DFT results

Q: What does r2SCAN+U give for RbCe(SO4)2·H2O [P2_1/c, no. 14]?
A: The bulk elastic modulus is 34 GPa.

Q: What does DFT (r2SCAN) give for MgIrZnSi [P6_3mc, no. 186]?
A: The CIE L* is 73, the a* value is 3, the b* value is -4 and the chroma C* is 5.

Q: What does DFT (r2SCAN) give for MgNbIrZn [F-43m, no. 216]?
A: The calculated band gap is 0.95 eV.

Q: What does r2SCAN+rVV10 give for C10H8CdCl2N2 [C2/c]?
A: The 44 component of the elastic stiffness tensor in Voigt notation is 2.5 GPa, the 55 component of the elastic stiffness tensor in Voigt notation is 13.7 GPa, the 66 component of the elastic stiffness tensor in Voigt notation is 1.7 GPa, the 15 component of the elastic stiffness tensor in Voigt notation is 7.2 GPa, the 25 component of the elastic stiffness tensor in Voigt notation is 1.1 GPa and the 35 component of the elastic stiffness tensor in Voigt notation is 3.3 GPa.

Q: What does DFT (r2SCAN) give for La3Ag2In2 [C2/m, no. 12]?
A: The ΔEf is -0.47 eV per atom.

Task: estimate the r2SCAN+U result for Ni3Cr10O18 [P-3, no. 147].
Answer: density-of-states mass of conduction electrons 9.4 m_0, CB effective density of states at 300 K 7.2e+20 cm⁻³, energy separation to the next conduction band of the same spin 0.00 eV, mh* 21 m_0, density of states effective mass of holes 13 m_0 and effective valence band density of states (300 K) 1.1e+21 cm⁻³

Q: What does DFT (r2SCAN) give for ThHg2 [P6_3/mmc, no. 194]?
A: The interband ε2 at 3 eV is 13 and the interband ε2 at 5 eV is 6.9.

Task: estimate the DFT (r2SCAN) result for MgZrZn6 [Amm2, no. 38].
Answer: N(EF) 0.32 per eV per atom